HSE06-D3(BJ) on r2SCAN+rVV10 geometries run on one NO molecule on free-standing pristine hexagonal bilayer SiO2, in its physisorption well on the way out finished: net spin moment = 1 μB, calculated gap between the filled and empty levels at Γ (in a periodic sheet of 84 atoms) = 2.84 eV
ωB97X-D3(BJ) run on gaseous TeHMe⁻, doublet, in loosely held pieces, anion of: hydrido(methyl)tellurium (remark: the ion is at best metastable) finished: zero-point energy = 0.968 eV, highest harmonic wavenumber = 3283 cm-1
HSE06 on r2SCAN+rVV10 geometries run on Hf0.5Zr0.5O2:(Y,F) in the polar Pca2₁ phase, 6.25% cation-site Y and 3.12% anion-site F, no applied stress, one quasirandom Hf15Zr15Y2O62F2 supercell, single-domain homogeneous reversal by way of the T phase (P4_2/nmc) (remark: not checked against measurements) finished: switching barrier = 58.2 meV per formula unit
TASK run on SiO2 on Si(001) under 1.5% biaxial compression, Si dangling bond (backed by three Si, a model of the Pb1 centre) near the interface, 1.0 Å from interface 1 on the Si side (remark: one site in one model; shallow levels aren't counted) finished: stable charge with the Fermi level at the VBM of Si = 0.00 e, stable charge with the Fermi level at the CBM of Si = -1 e
RPBE run on Si-for-Ni substitution at the Σ7 (321)[-111] STGB of CsCl-type NiAl, areal solute density 1/0.92 nm⁻² (remark: not checked against measurements) finished: Rice-Wang change in the work of separation per solute atom (negative if embrittling) (solute at its most stable site on either fracture surface) = -0.41 eV
LAK on r2SCAN geometries run on a-In–Ga–Zn–O with cation ratio In:Ga:Zn = 1:3:6, In atom (neighbours O at 2.04, 2.09, 2.11, 2.28 and 2.45 Å; nearest metal Ga at 2.90 Å; 3.59 Å from the defect) at an O vacancy (charge +1; the missing O was bonded to 1 In, 1 Ga and 1 Zn; nearest metals Ga at 2.1 Å, In at 2.1 Å, Zn at 2.5 Å, Zn at 3.2 Å and Ga at 3.4 Å) (remark: not checked against measurements; a learned potential made the glass; the isotropic part lacks core polarization; this form is never the stable one in HSE06) finished: isotropic ¹¹⁵In hyperfine coupling = 45.2 MHz, principal ¹¹⁵In hyperfine value (smallest in size) = 44.2 MHz, principal ¹¹⁵In hyperfine value (middle in size) = 44.5 MHz, principal ¹¹⁵In hyperfine value (largest in size) = 46.8 MHz
r2SCAN+rVV10 on rescaled rev-vdW-DF2 geometries run on Mg_Cu in the outermost atomic layer of Cu(110) (remark: the same calculation in rev-vdW-DF2 missed its lab check on pure metals) finished: substitution energy (Mg taken from solid Mg, Cu returned to solid Cu) = -0.82 eV, segregation energy (from the like site 3.7 Å deep, negative if this site is favored) = -0.91 eV
HSE06 run on Os on Mo's site in free-standing monolayer 2H-MoSe2 (remark: may be a broken-symmetry spin state; such sites, shapes and spins missed their lab check) finished: net spin moment (charge -1) = 1 μB
ωB97M-V//ωB97X-D3(BJ) run on gas-phase dissociative electron attachment e⁻ + InCpMe → InMe⁻ + Cp (remark: not checked against measurements) finished: thermochemical threshold energy at 0 K = 1.05 eV
PBE0-D3(BJ)//ωB97X-D3(BJ) run on gas-phase dissociative attachment (e + Ir(C2H4)2 → C2H4 + Ir(C2H4)⁻) (remark: not checked against measurements; a ground state's spin is unsure) finished: thermochemical threshold energy at 0 K = 1.72 eV
RPBE on rescaled PBEsol geometries run on hexagonal Co (space group P6_3/mmc, no. 194), free-standing (11-20) slab, 0.49 nm thick,, thickness 4 ML, temperature 300 K, current direction [0001] (remark: not checked against measurements) finished: ballistic conductance per width (Fermi level shifted by -0.2 eV) = 7.71 G₀/nm, ballistic conductance per width (Fermi level shifted by -0.1 eV) = 6.86 G₀/nm, ballistic conductance per width (Fermi level shifted by +0.1 eV) = 7.18 G₀/nm, ballistic conductance per width (Fermi level shifted by +0.2 eV) = 7.54 G₀/nm
HSE06-D3//r2SCAN+rVV10 run on freestanding MoS2 monolayer with adsorbed TiI4, molecular adsorbate, areal density 0.72 nm⁻² (remark: not checked against measurements) finished: adsorption energy (negative if bound) = -1.09 eV
r2SCAN-D4/SMD//B3LYP-D4 run on Si–Si bond oxidation in SiH2(OH)-Si(OH)3 (Si cluster model) by aqueous HO2⁻, 3 additional explicit water molecules, 1 M etchant, stepwise oxidation (remark: this method missed its lab check; the change with temperature is unreliable) finished: log10 of the Eyring rate per bond in s⁻¹ (80 °C, 1 mol/L of etchant) = 9.8
LAK on r2SCAN geometries run on am-InGaZnO4, O atom (bonded to 1 In, 1 Ga and 2 Zn; 3.17 Å from the defect) at interstitial H (charge -1; as a hydroxyl; nearest metals Ga at 2.6 Å, Zn at 2.6 Å, Zn at 2.8 Å, In at 2.9 Å and In at 3.1 Å) (remark: such values missed their lab check; a learned potential made the glass; metals trap two of the electrons, and in HSE06 such forms are almost never as stable as charge +1) finished: quadrupole coupling C_Q of ¹⁷O = -2.32 MHz
ωB97X-D3(BJ) run on the transition state of the gas-phase protolysis SiH2Cl2 + CH3CH(CH3)OH → SiH2ClOCH(CH3)2 + HCl, singlet path finished: H-Cl distance (forming bond) = 1.73 Å, H-Cl Mayer bond order (forming bond) = 0.37
HSE06 on r2SCAN geometries run on a-In–Ga–Zn–O with cation ratio In:Ga:Zn = 1:3:2, O atom (neighbours Ga at 1.80 Å (which has 3 O), Zn at 1.95 Å (5 O), Zn at 1.99 Å (4 O); 2.61 Å from the defect) at an O vacancy holding one H (charge 0; as H on metal; the missing O was bonded to 1 In and 3 Ga; nearest metals Ga at 1.7 Å, In at 2.2 Å, Ga at 2.3 Å, Ga at 2.4 Å and Ga at 3.0 Å) (remark: a learned potential made the glass; this form is never the stable one in HSE06) finished: net s spin on the atom (in its PAW sphere) = 0.002 electrons, net p spin on the atom (in its PAW sphere) = 0.040 electrons
PBEsol on r2SCAN geometries run on N2OSi2, struck O lattice atom, sinoite structure, c < b < a, PKA bonded to 2 Si, 200-atom supercell, 0 K, recoil along [0.34 -0.12 -1], 70° from the direction to a bonded neighbor, impact parameter 0.9 Å with the N atom 3.4 Å ahead, single trajectory, PKA energy 10.9 eV (remark: not checked against measurements) finished: energy stored in the relaxed damage = 6.45 eV
r2SCAN+rVV10 run on H2O adsorption on TiN(111) carrying a complete F overlayer in the positions of the next N plane, molecular adsorbate, areal density 1.08 nm⁻² (remark: not checked against measurements; an idealized termination) finished: adsorption energy (negative if bound) = -0.15 eV
r2SCAN+rVV10 run on rock salt GaN with Mg on 16.7% of the cation sites and Si on 16.7% of the cation sites, stress-free, one quasi-random Ga32Mg8Si8N48 cell (remark: this method missed its lab check) finished: energy relative to the wurtzite phase = 675.2 meV per formula unit
LDA run on tetragonal (P42/nmc) ZrO2 with La on 6.25% of the cation sites and compensating vacancies on 1.56% of the O sites, with the dopants filling adjacent cation planes in turn, normal to the polar phase's c axis, stress-free, Zr30La2O63 cell (remark: the same calculation in r2SCAN+rVV10 missed its lab check) finished: energy relative to the polar Pca21 phase = -21.6 meV per formula unit
r2SCAN+rVV10 run on H2O2/β-Ga2O3(010) adsorption system, bare surface, molecular adsorbate, areal density 0.73 nm⁻² (remark: the surface is metastable, as it has a lower form; at best metastable, as a reacted form is lower in r2SCAN+rVV10) finished: deformation energy of the surface = 0.41 eV, deformation energy of the adsorbate = 0.19 eV, interaction energy of the deformed adsorbate and surface = -3.01 eV, nonlocal dispersion term of the adsorption energy = -0.21 eV, zero-point energy change on adsorption = 0.06 eV, highest harmonic wavenumber of the adsorbate = 2750 cm-1
a collision-limit estimate on ωB97M(2)//PBE0-D3(BJ) run on gas-phase reaction ZrCl3(NEt2) → ZrCl3 + NEt2 (remark: not checked against measurements) finished: log10 of an upper bound on the high-pressure rate constant in s⁻¹ (200 °C) = -23.0, log10 of an upper bound on the high-pressure rate constant in s⁻¹ (300 °C) = -15.6, log10 of an upper bound on the high-pressure rate constant in s⁻¹ (400 °C) = -10.5
r2SCAN run on c-Si, La(Si) finished: distance from the La atom to its nearest neighbour, Si (charge +1) = 2.80 Å, displacement of the La atom from the lattice site (charge +1) = 1.13 Å, distance from the La atom to its nearest neighbour, Si (charge 0) = 2.89 Å, displacement of the La atom from the lattice site (charge 0) = 1.09 Å, distance from the La atom to its nearest neighbour, Si (charge -1) = 2.82 Å, displacement of the La atom from the lattice site (charge -1) = 1.14 Å
r2SCAN with HSE06 band edges run on alpha-N4Si3, Mn(Si), 6c Wyckoff site, 4 N neighbors, mean distance 1.74 Å (remark: a further charge may be stable; this method missed its lab check) finished: highest stable charge = 1 e, lowest stable charge = -2 e